{"formula": "Ru2Si", "sg": "Pnma", "case": "free-standing 0.93 nm diameter [010] nanowire, 21 atoms per repeat, as Ru14Si7", "xc": "RPBE on rescaled r2SCAN geometries", "remark": "not checked against measurements", "excess energy with respect to bulk at 0 K [eV atom⁻¹]": 0.839, "(E − E_bulk)/A at 0 K (A the nominal surface area) [J/m^2]": 2.36}
{"formula": "hexagonal vanadium silicide (VSi₂)", "sg": "P6₂22", "case": "suspended 1.17 nm diameter [21̄1̄0]-oriented nanowire, 39 atoms per repeat, as V13Si26", "xc": "r2SCAN meta-GGA", "remark": "not checked against measurements; partly reconstructed from the ideal cut; magnetic here, unlike the bulk, perhaps spuriously", "excess energy with respect to bulk at 0 K [eV atom⁻¹]": 0.598, "(E − E_bulk)/A at 0 K (A the nominal surface area) [J/m^2]": 2.24}
{"formula": "Mo3Al", "sg": "Pm-3n", "case": "free-standing 0.64 nm diameter [110] nanowire, 15 atoms per repeat, as Al4Mo11", "xc": "r2SCAN meta-GGA", "remark": "not checked against measurements", "E − E_bulk per atom (0 K, μ of excess atoms set to that of metallic Al) [eV atom⁻¹]": 1.728, "excess energy normalised by nominal surface area (T = 0 K, extra atoms referred to aluminum metal) [J/m^2]": 2.94}
{"formula": "TaAs", "sg": "I41md", "case": "free-standing 4.1 nm thick (001) film, 28 atomic layers, unlike faces with the top one Ta-terminated", "xc": "PBEsol on rescaled r2SCAN geometries", "remark": "not checked against measurements; the relaxation wasn't fully converged", "excess energy with respect to bulk at 0 K [eV atom⁻¹]": 0.125, "(E − E_bulk)/A at 0 K (A the nominal surface area) [J/m^2]": 2.39}
{"formula": "tetragonal Ru-Al compound Ru₂Al₃", "sg": "I4/mmm", "case": "suspended 0.44 nm diameter [110]-oriented nanowire, 5 atoms per repeat, as Al3Ru2", "xc": "r2SCAN meta-GGA", "remark": "not checked against measurements; magnetic here, unlike the bulk, perhaps spuriously", "excess energy with respect to bulk at 0 K [eV atom⁻¹]": 1.963, "(E − E_bulk)/A at 0 K (A the nominal surface area) [J/m^2]": 2.59}
{"formula": "cubic Pt-Al compound PtAl₂", "sg": "Fm3̄m", "case": "unsupported (100) film with a thickness of 1.67 nm, made, 11 atomic layers, both faces Al-terminated", "xc": "RPBE on rescaled r2SCAN geometries", "remark": "not checked against measurements", "E − E_bulk per atom (0 K, μ of excess atoms set to that of metallic Al) [eV atom⁻¹]": 0.160, "excess energy normalised by nominal surface area (T = 0 K, extra atoms referred to aluminum metal) [J/m^2]": 1.22}
{"formula": "cubic osmium silicide (OsSi)", "sg": "Pm3̄m", "case": "unsupported (110) film with a thickness of 0.42 nm, made, 2 atomic layers", "xc": "RPBE on rescaled r2SCAN geometries", "remark": "not checked against measurements", "excess energy with respect to bulk at 0 K [eV atom⁻¹]": 0.715, "(E − E_bulk)/A at 0 K (A the nominal surface area) [J/m^2]": 1.84}
{"formula": "cubic hafnium nitride (HfN)", "sg": "Fm3̄m", "case": "unsupported (100) film with a thickness of 1.8 nm, made, 8 atomic layers", "xc": "r2SCAN meta-GGA", "remark": "not checked against measurements", "excess energy with respect to bulk at 0 K [eV atom⁻¹]": 0.130, "(E − E_bulk)/A at 0 K (A the nominal surface area) [J/m^2]": 1.65}
{"formula": "trigonal Pd-Al compound Pd₂Al₃", "sg": "P3̄m1", "case": "suspended 1.03 nm diameter [101̄0]-oriented nanowire, 38 atoms per repeat, as Al22Pd16", "xc": "PBEsol on rescaled r2SCAN geometries", "remark": "not checked against measurements", "E − E_bulk per atom (0 K, μ of excess atoms set to that of metallic Pd) [eV atom⁻¹]": 0.647, "excess energy normalised by nominal surface area (T = 0 K, extra atoms referred to palladium metal) [J/m^2]": 1.68}